Simulation summary

harmonic transition-state theory on rev-vdW-DF2 gives CCCHC(CF)O(ads) → CCCHC(C)O(ads) + F(ads) on Al/Cu-terminated θ-CuAl2(101) (remark: this method missed its lab check on barriers; the surface itself rearranges) a log10 of the forward rate constant in s⁻¹ (200 °C) of 5.5, a log10 of the forward rate constant in s⁻¹ (300 °C) of 6.7, a log10 of the forward rate constant in s⁻¹ (400 °C) of 7.6 and a log10 of the backward rate constant in s⁻¹ (300 °C, per site at unit coverages) of -11.4.

PBEsol ΔSCF on r2SCAN+rVV10 geometries predicts that an N atom (in C16H41HfN4; bonded to 2 C and Hf; N-C 1.45 to 1.46 Å, N-Hf 2.03 Å; one of 2 alike) of reacted Hf(NEt2)4 (turned into C16H41HfN4 (with H from the slab, on O)) on silanol-terminated SiO2 (α-cristobalite, (101) face) with 4.9 single ≡Si–OH sites per nm² (adsorption density 0.61 nm⁻²) (remark: not checked against measurements; other products may be lower) has a core-level N 1s binding-energy shift (relative to N bonded to 2 C and Hf in gaseous Hf(NEt2)4) of -0.19 eV.